{"compound": "reaction Co(iPr-amd)2(g) + 12 HCOOH(g) → Co(s) + 4 HCN(g) + 24 CO(g) + 27 H2(g)", "system": "iPr-amd: N,N'-diisopropylacetamidinate", "method": "optB88-vdW//rev-vdW-DF2", "remark": "this method missed its lab check, putting depositions too far uphill", "electronic contribution to the reaction energy [eV]": 37.79, "Gibbs free energy of reaction at 200 °C and 1 bar partial pressure of each gas [eV]": 2.85, "Gibbs free energy of reaction at 300 °C and 1 bar partial pressure of each gas [eV]": -2.96, "Gibbs free energy of reaction at 400 °C and 1 bar partial pressure of each gas [eV]": -8.80}
{"compound": "reaction 26 HfSi(s) + Hf(N(CH3)2)3Cp(g) → 13 HfSi2(s) + 11 HfC(s) + 3 HfN(s) + 23/2 H2(g)", "method": "optB88-vdW//rev-vdW-DF2", "remark": "this method missed its lab check, putting depositions too far uphill", "electronic contribution to the reaction energy [eV]": -10.23, "Gibbs free energy of reaction at 200 °C and 1 bar partial pressure of each gas [eV]": -18.73, "Gibbs free energy of reaction at 300 °C and 1 bar partial pressure of each gas [eV]": -19.89, "Gibbs free energy of reaction at 400 °C and 1 bar partial pressure of each gas [eV]": -21.10}
{"compound": "reaction 2 Ni(iPr-amd)2(g) + 7 AlI3(g) + 13/2 H2(g) → Ni2Al3(s) + 4 Al(iPr-amd)I2(g) + 13 HI(g)", "system": "iPr-amd: N,N'-diisopropylacetamidinate", "method": "rev-vdW-DF2", "remark": "this method missed its lab check, putting depositions too far uphill", "electronic contribution to the reaction energy [eV]": -1.08, "Gibbs free energy of reaction at 200 °C and 1 bar partial pressure of each gas [eV]": -2.23, "Gibbs free energy of reaction at 300 °C and 1 bar partial pressure of each gas [eV]": -2.43, "Gibbs free energy of reaction at 400 °C and 1 bar partial pressure of each gas [eV]": -2.64}
{"compound": "reaction 1/2 [RuCl2(CO)3]2(g) + Zn(C2H5)2(g) → Ru(s) + ZnCl2(g) + C2H4(g) + C2H6(g) + 3 CO(g)", "method": "rev-vdW-DF2", "remark": "this method missed its lab check, putting depositions too far uphill", "electronic contribution to the reaction energy [eV]": 1.70, "Gibbs free energy of reaction at 200 °C and 1 bar partial pressure of each gas [eV]": -1.58, "Gibbs free energy of reaction at 300 °C and 1 bar partial pressure of each gas [eV]": -2.20, "Gibbs free energy of reaction at 400 °C and 1 bar partial pressure of each gas [eV]": -2.82}
{"compound": "reaction Ru(acac)3(g) + 2 Al(CH3)3(g) → RuAl(s) + Al(acac)(CH3)2(g) + 5/2 CHCCCH(g) + 4 CO(g) + 21/2 H2(g)", "system": "acac: acetylacetonate", "method": "RPBE//rev-vdW-DF2", "remark": "this method missed its lab check, putting depositions too far uphill", "electronic contribution to the reaction energy [eV]": 13.75, "Gibbs free energy of reaction at 200 °C and 1 bar partial pressure of each gas [eV]": 1.72, "Gibbs free energy of reaction at 300 °C and 1 bar partial pressure of each gas [eV]": -0.28, "Gibbs free energy of reaction at 400 °C and 1 bar partial pressure of each gas [eV]": -2.30}
{"compound": "the reaction 1/4 [Al(CH3)2Cl]2(g) + 1/4 [CuCl]4(g) → Cu(s) + 1/2 AlCl3(g) + CH3(g)", "method": "RPBE//rev-vdW-DF2", "remark": "this method missed its lab check, putting depositions too far uphill", "electronic contribution to the reaction energy [eV]": 1.11, "Gibbs free energy of reaction at 200 °C and 1 bar partial pressure of each gas [eV]": 0.38, "Gibbs free energy of reaction at 300 °C and 1 bar partial pressure of each gas [eV]": 0.25, "Gibbs free energy of reaction at 400 °C and 1 bar partial pressure of each gas [eV]": 0.12}
{"compound": "the reaction Ir(hfac)(CO)2(g) + 15/4 O2(g) → Ir(s) + 5/2 CF2O(g) + 9/2 CO2(g) + HF(g)", "system": "hfac: hexafluoroacetylacetonate", "method": "optB88-vdW//rev-vdW-DF2", "remark": "this method missed its lab check, putting depositions too far uphill", "electronic contribution to the reaction energy [eV]": -16.37, "Gibbs free energy of reaction at 200 °C and 1 bar partial pressure of each gas [eV]": -18.66, "Gibbs free energy of reaction at 300 °C and 1 bar partial pressure of each gas [eV]": -19.12, "Gibbs free energy of reaction at 400 °C and 1 bar partial pressure of each gas [eV]": -19.59}
{"compound": "the reaction Ti(CH3CH(CH3)O)4(g) + 2 SiH4(g) → TiSi2(s) + 3 CH3C(CH3)O(g) + C2H2(g) + CO(g) + 8 H2(g)", "method": "RPBE//rev-vdW-DF2", "remark": "this method missed its lab check, putting depositions too far uphill", "electronic contribution to the reaction energy [eV]": 8.47, "Gibbs free energy of reaction at 200 °C and 1 bar partial pressure of each gas [eV]": 0.58, "Gibbs free energy of reaction at 300 °C and 1 bar partial pressure of each gas [eV]": -0.79, "Gibbs free energy of reaction at 400 °C and 1 bar partial pressure of each gas [eV]": -2.17}
{"compound": "reaction 11/3 Ni2Al3(s) + Ni(tmeda)Cl2(g) → 2/3 AlCl3(s) + 25/3 NiAl(s) + 2 AlN(s) + 2 C(s) + 4 CH4(g)", "system": "tmeda: tetramethylethylenediamine", "method": "rev-vdW-DF2", "remark": "this method missed its lab check, putting depositions too far uphill", "electronic contribution to the reaction energy [eV]": -10.01, "Gibbs free energy of reaction at 200 °C and 1 bar partial pressure of each gas [eV]": -12.40, "Gibbs free energy of reaction at 300 °C and 1 bar partial pressure of each gas [eV]": -12.81, "Gibbs free energy of reaction at 400 °C and 1 bar partial pressure of each gas [eV]": -13.21}
{"compound": "reaction 2 Ti(C6H6)2(g) + 1/2 Si2Cl6(g) → TiSi(s) + TiCl3(g) + 2 C6H6(g) + 6 C2H2(g)", "method": "rev-vdW-DF2", "remark": "this method missed its lab check, putting depositions too far uphill", "electronic contribution to the reaction energy [eV]": 12.48, "Gibbs free energy of reaction at 200 °C and 1 bar partial pressure of each gas [eV]": 6.62, "Gibbs free energy of reaction at 300 °C and 1 bar partial pressure of each gas [eV]": 5.52, "Gibbs free energy of reaction at 400 °C and 1 bar partial pressure of each gas [eV]": 4.41}
{"compound": "the reaction Mo((CH3)3CN)2(N(CH3)2)2(g) + 2 SiCl4(g) + 2 H2(g) → MoSi2(s) + 2 CH3C(CH2)CH3(g) + 2 CH3NCH2(g) + N2(g) + 8 HCl(g)", "method": "optB88-vdW//rev-vdW-DF2", "remark": "this method missed its lab check, putting depositions too far uphill", "electronic contribution to the reaction energy [eV]": 9.20, "Gibbs free energy of reaction at 200 °C and 1 bar partial pressure of each gas [eV]": 2.66, "Gibbs free energy of reaction at 300 °C and 1 bar partial pressure of each gas [eV]": 1.45, "Gibbs free energy of reaction at 400 °C and 1 bar partial pressure of each gas [eV]": 0.25}
{"compound": "reaction Pt(acac)2(g) + 6 NH3(g) → Pt(s) + 6 HCN(g) + 4 CO(g) + 13 H2(g)", "system": "acac: acetylacetonate", "method": "RPBE//rev-vdW-DF2", "remark": "this method missed its lab check, putting depositions too far uphill", "electronic contribution to the reaction energy [eV]": 16.31, "Gibbs free energy of reaction at 200 °C and 1 bar partial pressure of each gas [eV]": 2.57, "Gibbs free energy of reaction at 300 °C and 1 bar partial pressure of each gas [eV]": 0.38, "Gibbs free energy of reaction at 400 °C and 1 bar partial pressure of each gas [eV]": -1.84}
{"compound": "the reaction ZrI4(g) + 2 Si2H6(g) → ZrSi2(s) + 2 SiI2(g) + 6 H2(g)", "method": "RPBE//rev-vdW-DF2", "remark": "this method missed its lab check, putting depositions too far uphill", "electronic contribution to the reaction energy [eV]": 2.87, "Gibbs free energy of reaction at 200 °C and 1 bar partial pressure of each gas [eV]": -0.10, "Gibbs free energy of reaction at 300 °C and 1 bar partial pressure of each gas [eV]": -0.65, "Gibbs free energy of reaction at 400 °C and 1 bar partial pressure of each gas [eV]": -1.21}
{"compound": "reaction Co(iPr-dad)2(g) + Si2H6(g) → CoSi2(s) + 2 iPr-dad(g) + 3 H2(g)", "system": "iPr-dad: 1,4-diisopropyl-1,4-diazabutadiene", "method": "optB88-vdW//rev-vdW-DF2", "remark": "this method missed its lab check, putting depositions too far uphill", "electronic contribution to the reaction energy [eV]": -0.86, "Gibbs free energy of reaction at 200 °C and 1 bar partial pressure of each gas [eV]": -2.86, "Gibbs free energy of reaction at 300 °C and 1 bar partial pressure of each gas [eV]": -3.24, "Gibbs free energy of reaction at 400 °C and 1 bar partial pressure of each gas [eV]": -3.62}
{"compound": "reaction 3 WOF4(g) + 3/4 (CH3)3CNH2(g) → W(s) + 2 WF6(g) + 3 CO(g) + 33/8 H2(g) + 3/8 N2(g)", "method": "RPBE//rev-vdW-DF2", "remark": "this method missed its lab check, putting depositions too far uphill", "electronic contribution to the reaction energy [eV]": 7.53, "Gibbs free energy of reaction at 200 °C and 1 bar partial pressure of each gas [eV]": 3.02, "Gibbs free energy of reaction at 300 °C and 1 bar partial pressure of each gas [eV]": 2.28, "Gibbs free energy of reaction at 400 °C and 1 bar partial pressure of each gas [eV]": 1.53}
{"compound": "reaction Ni(Me-amd)2(g) + 8 O3(g) → Ni(s) + 4 CO2(g) + 4 HCN(g) + 7 H2(g) + 8 O2(g)", "system": "Me-amd: N,N'-dimethylacetamidinate", "method": "r2SCAN+rVV10//rev-vdW-DF2", "remark": "this method missed its lab check, putting depositions too far uphill", "electronic contribution to the reaction energy [eV]": -22.36, "Gibbs free energy of reaction at 200 °C and 1 bar partial pressure of each gas [eV]": -32.97, "Gibbs free energy of reaction at 300 °C and 1 bar partial pressure of each gas [eV]": -34.86, "Gibbs free energy of reaction at 400 °C and 1 bar partial pressure of each gas [eV]": -36.75}
{"compound": "the reaction Ti(CH3)Cl3(g) + 7/2 [AlH(CH3)2]2(g) → TiAl(s) + 3 Al(CH3)3(g) + 3 Al(CH3)2Cl(g) + 7/2 H2(g)", "method": "r2SCAN+rVV10//rev-vdW-DF2", "remark": "this method missed its lab check, putting depositions too far uphill", "electronic contribution to the reaction energy [eV]": 1.86, "Gibbs free energy of reaction at 200 °C and 1 bar partial pressure of each gas [eV]": -1.84, "Gibbs free energy of reaction at 300 °C and 1 bar partial pressure of each gas [eV]": -2.55, "Gibbs free energy of reaction at 400 °C and 1 bar partial pressure of each gas [eV]": -3.26}
{"compound": "deposition of HfSi(s) from HfBr₄(g) and 3 SiH₃CH₃(g), releasing 2 SiBr₂(g), 3 H₂(g) and 3 CH₄(g)", "method": "RPBE//rev-vdW-DF2", "remark": "this method missed its lab check, putting depositions too far uphill", "electronic contribution to the reaction energy [eV]": 2.70, "Gibbs free energy of reaction at 200 °C and 1 bar partial pressure of each gas [eV]": 0.47, "Gibbs free energy of reaction at 300 °C and 1 bar partial pressure of each gas [eV]": 0.02, "Gibbs free energy of reaction at 400 °C and 1 bar partial pressure of each gas [eV]": -0.44}
{"compound": "reaction 7 Al(C2H5)3(g) + ZrCl4(g) → ZrAl3(s) + 4 Al(C2H5)2Cl(g) + 13 C2H4(g) + 13/2 H2(g)", "method": "RPBE//rev-vdW-DF2", "remark": "this method missed its lab check, putting depositions too far uphill", "electronic contribution to the reaction energy [eV]": 8.95, "Gibbs free energy of reaction at 200 °C and 1 bar partial pressure of each gas [eV]": -2.23, "Gibbs free energy of reaction at 300 °C and 1 bar partial pressure of each gas [eV]": -4.19, "Gibbs free energy of reaction at 400 °C and 1 bar partial pressure of each gas [eV]": -6.13}
{"compound": "reaction 3 HfBr4(g) + 9/2 N2H4(g) → Hf3N4(s) + 3/2 N2(g) + 12 HBr(g) + 2 NH3(g)", "method": "rev-vdW-DF2", "remark": "this method missed its lab check, putting depositions too far uphill", "electronic contribution to the reaction energy [eV]": 1.92, "Gibbs free energy of reaction at 200 °C and 1 bar partial pressure of each gas [eV]": -4.34, "Gibbs free energy of reaction at 300 °C and 1 bar partial pressure of each gas [eV]": -5.29, "Gibbs free energy of reaction at 400 °C and 1 bar partial pressure of each gas [eV]": -6.25}
{"compound": "reaction 1/2 [ScI3]2(g) + 5/2 SiH4(g) → ScSi(s) + 3/2 SiI2(g) + 5 H2(g)", "method": "optB88-vdW//rev-vdW-DF2", "remark": "this method missed its lab check, putting depositions too far uphill", "electronic contribution to the reaction energy [eV]": 3.16, "Gibbs free energy of reaction at 200 °C and 1 bar partial pressure of each gas [eV]": 0.94, "Gibbs free energy of reaction at 300 °C and 1 bar partial pressure of each gas [eV]": 0.53, "Gibbs free energy of reaction at 400 °C and 1 bar partial pressure of each gas [eV]": 0.10}
{"compound": "reaction Cu(hfac)(cod)(g) + 3 Al(CH3CH(CH2)CH3)3(g) → CuAl2(s) + Al(CH3CH(CH2)CH3)2(hfac)(g) + cod(g) + 7/2 CH3CH(CH3)CH3(g) + 7/2 CH3C(CH2)CH3(g)", "system": "cod: 1,5-cyclooctadiene, hfac: hexafluoroacetylacetonate", "method": "RPBE//rev-vdW-DF2", "remark": "this method missed its lab check, putting depositions too far uphill", "electronic contribution to the reaction energy [eV]": -3.63, "Gibbs free energy of reaction at 200 °C and 1 bar partial pressure of each gas [eV]": -7.34, "Gibbs free energy of reaction at 300 °C and 1 bar partial pressure of each gas [eV]": -8.08, "Gibbs free energy of reaction at 400 °C and 1 bar partial pressure of each gas [eV]": -8.79}
{"compound": "reaction Ti(N(CH3)2)4(g) + 9/4 [AlH(CH3)2]2(g) → Al3Ti(s) + 3/2 Al(CH3)3(g) + 4 CH3NCH2(g) + 2 H2(g) + 9/2 CH4(g)", "method": "RPBE//rev-vdW-DF2", "remark": "this method missed its lab check, putting depositions too far uphill", "electronic contribution to the reaction energy [eV]": 2.03, "Gibbs free energy of reaction at 200 °C and 1 bar partial pressure of each gas [eV]": -3.76, "Gibbs free energy of reaction at 300 °C and 1 bar partial pressure of each gas [eV]": -4.87, "Gibbs free energy of reaction at 400 °C and 1 bar partial pressure of each gas [eV]": -5.97}
{"compound": "reaction 5 TiI4(g) + 29/3 SiH3CH3(g) → Ti5Si3(s) + 20/3 SiI3CH3(g) + 13 H2(g) + 3 CH4(g)", "method": "r2SCAN+rVV10//rev-vdW-DF2", "remark": "this method missed its lab check, putting depositions too far uphill", "electronic contribution to the reaction energy [eV]": 0.60, "Gibbs free energy of reaction at 200 °C and 1 bar partial pressure of each gas [eV]": -2.91, "Gibbs free energy of reaction at 300 °C and 1 bar partial pressure of each gas [eV]": -3.58, "Gibbs free energy of reaction at 400 °C and 1 bar partial pressure of each gas [eV]": -4.28}